DFT results

HSE06@PBE gives ordered Mg0.5Hg0.5Se (Pm, #6) (-0.5% biaxial strain in the (001) plane) a theoretical energy gap of 1.34 eV.
PBEsol+D3(BJ) gives LiCuS (F-43m, #216) (remark: without LO-TO splitting) a highest phonon wavenumber at q = 0 (without LO–TO splitting) of 428 cm^-1.
LDA predicts that Y2Sc4InN7 (Cm, #8) (-0.75% uniaxial strain along [100]) has a unit-cell edge length a of 14.03 Å, a unit-cell edge length b of 3.249 Å, a c lattice constant of 7.932 Å, a mass per unit volume of 5.657 g/cm³, a mean NN distance of 2.226 Å and a min. Sc–1NN distance of 2.189 Å.
PBEsol predicts that MgCu2TiTe4 (I-4) (remark: doubtful) has a harmonic average of the effective mass of holes over crystal directions of 0.865 m₀.